Calculations on Pu3TeCl7 (P3m1) with r²SCAN+rVV10 yield a magnetic moment of 1.36 μB/atom.
Calculations on La4CrOS6 (Cm, no. 8) with r²SCAN yield a magnetic moment of 0.00 μB/atom.
With r²SCAN+rVV10, we obtain for Pu3ICl7 (P3m1, no. 156) a magnetic moment of 1.45 μB/atom.
Calculations on CaCrFeC2 (I-4m2, no. 119) with r²SCAN yield a magnetic moment of 0.00 μB/atom.
Calculations on EuOF (P4/nmm, no. 129) with r²SCAN yield a magnetic moment of 2.00 μB/atom.
With r²SCAN+rVV10, we obtain for Cs2Pd2NpS4 (C2/m) a magnetic moment of 0.33 μB/atom.
With r²SCAN, we obtain for MnRh5S (P4/mmm, no. 123) a magnetic moment of 0.51 μB/atom.
With r²SCAN, we obtain for YFeRhGe2 (I-4m2, no. 119) a magnetic moment of 0.00 μB/atom.
Calculations on Sc5ZrZn3 (P6_3/mcm, no. 193) with r²SCAN yield a magnetic moment of 0.00 μB/atom.
With r²SCAN, we obtain for Co2PdRhSe6 (R3, no. 146) a magnetic moment of 0.11 μB/atom.
Calculations on RaSrN4 (C2, no. 5) with r²SCAN yield a magnetic moment of 0.00 μB/atom.
With r²SCAN+U+rVV10, we obtain for Cr2O5 (Pmmn, no. 59) a magnetic moment of 0.00 μB/atom.
With r²SCAN+U+rVV10, we obtain for RbSrMnI5 (C2/c, no. 15) a magnetic moment of 0.00 μB/atom.
Calculations on La5Cu2Bi (I4/mcm) with r²SCAN yield a magnetic moment of 0.06 μB/atom.
With r²SCAN+U, we obtain for RbCuFe(PO4)2 (P2_1/c, no. 14) a magnetic moment of 0.00 μB/atom.
Calculations on Sr6ZnGa2 (Immm, no. 71) with r²SCAN yield a magnetic moment of 0.02 μB/atom.
With r²SCAN, we obtain for Hf2CoPt9 (P4/mmm, no. 123) a magnetic moment of 0.00 μB/atom.
With r²SCAN, we obtain for WFeB3 (Cmcm, no. 63) a magnetic moment of 0.00 μB/atom.
With r²SCAN+U, we obtain for InVMo2O8 (P-3m1, no. 164) a magnetic moment of 0.00 μB/atom.
Calculations on ZrRh2Pt8 (C2/m) with r²SCAN yield a magnetic moment of 0.21 μB/atom.
Calculations on Rh2PdPt9 (P4/mmm, no. 123) with r²SCAN yield a magnetic moment of 0.53 μB/atom.
With r²SCAN, we obtain for Tl2CuPu3O12 (C2/m, no. 12) a magnetic moment of 0.00 μB/atom.
With r²SCAN+rVV10, we obtain for RbSrNpBr6 (P-31c) a magnetic moment of 0.44 μB/atom.
With r²SCAN+U, we obtain for Ni3Sb(PO4)4 (Pm, no. 6) a magnetic moment of 0.21 μB/atom.
With r²SCAN, we obtain for Hf2MnSi2 (P4/mbm, no. 127) a magnetic moment of 0.52 μB/atom.
Calculations on La3Cu2In (P4/mmm, no. 123) with r²SCAN yield a magnetic moment of 0.08 μB/atom.
Calculations on Ba2MgAl (Imm2, no. 44) with r²SCAN yield a magnetic moment of 0.03 μB/atom.
Calculations on Ce8C3O4N (R-3m, no. 166) with r²SCAN yield a magnetic moment of 0.00 μB/atom.
Calculations on Rh2VIn (I4/mmm, no. 139) with r²SCAN yield a magnetic moment of 0.00 μB/atom.
With r²SCAN+rVV10, we obtain for BaN (C2/m, no. 12) a magnetic moment of 0.00 μB/atom.
With r²SCAN+U, we obtain for K4NaCe3O8 (R-3m) a magnetic moment of 0.06 μB/atom.
Calculations on VMo3Ga2C2 (P3m1) with r²SCAN yield a magnetic moment of 0.06 μB/atom.